{"compound": "CH₂OH* → CHOH* + H* on the Si-terminated (101̄1) surface of hexagonal MoSi₂", "method": "harmonic transition-state theory on optB88-vdW//rev-vdW-DF2", "remark": "the same calculation in rev-vdW-DF2 missed its lab check on barriers; the surface itself rearranges", "log10 k_fwd (s⁻¹) at 200 °C": 3.9, "log10 k_fwd (s⁻¹) at 300 °C": 5.6, "log10 k_fwd (s⁻¹) at 400 °C": 6.8}
{"compound": "surface reaction CH₃N(C)CH₂CHNC_ads → CH₃N(C)CH₂CH_ads + CN_ads at the Al/Co-terminated (110) surface of CoAl", "method": "harmonic transition-state theory on optB88-vdW//rev-vdW-DF2", "remark": "the same calculation in rev-vdW-DF2 missed its lab check on barriers", "log10 k_fwd (s⁻¹) at 200 °C": 3.9, "log10 k_fwd (s⁻¹) at 300 °C": 5.5, "log10 k_fwd (s⁻¹) at 400 °C": 6.7}
{"compound": "conversion of surface-bound Al(CH₃)₃Cl and Rh(PF₃)₂ into surface-bound Rh(CH₃)(PF₃)₂ and Al(CH₃)₂Cl on Rh(211)", "method": "harmonic transition-state theory on r2SCAN+rVV10//rev-vdW-DF2", "remark": "the same calculation in rev-vdW-DF2 missed its lab check on barriers; a pose with a barely broken bond is lower; only an estimate, as no saddle converged; the slab's lower magnetic state isn't used", "log10(kf/s⁻¹) at 200 °C, per site at unit coverages": 2.7, "log10(kf/s⁻¹) at 300 °C, per site at unit coverages": 4.3, "log10(kf/s⁻¹) at 400 °C, per site at unit coverages": 5.4}
{"compound": "Al(CH3)Cl2(ads) → AlCl2(ads) + CH3(ads) on Ru(0001)", "method": "harmonic transition-state theory on optB88-vdW//rev-vdW-DF2", "remark": "the same calculation in rev-vdW-DF2 missed its lab check on barriers; a bond is so stretched that an adsorbate may be little more than its pieces; no saddle, as the path falls straight to the products", "log10 k_fwd (s⁻¹) at 200 °C": 9.5, "log10 k_fwd (s⁻¹) at 300 °C": 9.8, "log10 k_fwd (s⁻¹) at 400 °C": 9.9}
{"compound": "the reaction Al(CH3CH(CH2)CH3)3* → Al(CH3CH(CH2)CH3)2* + CH3CH(CH2)CH3* on Al-terminated Al3Ti(110)", "method": "harmonic transition-state theory on r2SCAN+rVV10//rev-vdW-DF2", "remark": "the same calculation in rev-vdW-DF2 missed its lab check on barriers", "log10 k_fwd (s⁻¹) at 200 °C": 12.2, "log10 k_fwd (s⁻¹) at 300 °C": 12.3, "log10 k_fwd (s⁻¹) at 400 °C": 12.3, "log10 kb (s⁻¹ per site, unit coverages) at 300 °C": 7.7, "log10 of the reactive sticking probability at 300 °C": 0.0}
{"compound": "loss of one O atom from adsorbed MoO₂Cl₂ to the Mo(110) surface, leaving MoOCl₂* and O*, at a boron precoverage of 23.2 atoms per nm²", "system": "in-plane cell area 1.12 nm²", "method": "harmonic transition-state theory on optB88-vdW//rev-vdW-DF2", "remark": "the same calculation in rev-vdW-DF2 missed its lab check on clean surfaces' barriers; may be too fast, as any rise to the separated fragments isn't counted", "log10 k_fwd (s⁻¹) at 200 °C": 7.5, "log10 k_fwd (s⁻¹) at 300 °C": 8.3, "log10 k_fwd (s⁻¹) at 400 °C": 8.9, "log10 of the reactive sticking probability at 300 °C": 0.0}
{"compound": "reaction Al(Me-amd)(CH3)* → Al(CH3)* + Me-amd* on Cu(111)", "system": "Me-amd: N,N'-dimethylacetamidinate", "method": "harmonic transition-state theory on optB88-vdW//rev-vdW-DF2", "remark": "the same calculation in rev-vdW-DF2 missed its lab check on barriers", "log10 k_fwd (s⁻¹) at 200 °C": -0.7, "log10 k_fwd (s⁻¹) at 300 °C": 1.4, "log10 k_fwd (s⁻¹) at 400 °C": 2.9, "log10 kb (s⁻¹ per site, unit coverages) at 300 °C": 10.6}
{"compound": "surface reaction CH₃C(C)(CH₃)NH₂_ads → CH₃C(C)CH₃_ads + NH₂_ads over Ir(111)", "method": "harmonic transition-state theory on optB88-vdW//rev-vdW-DF2", "remark": "the same calculation in rev-vdW-DF2 missed its lab check on barriers", "log10 k_fwd (s⁻¹) at 200 °C": 6.3, "log10 k_fwd (s⁻¹) at 300 °C": 7.8, "log10 k_fwd (s⁻¹) at 400 °C": 8.9, "log10 kb (s⁻¹ per site, unit coverages) at 300 °C": 5.0}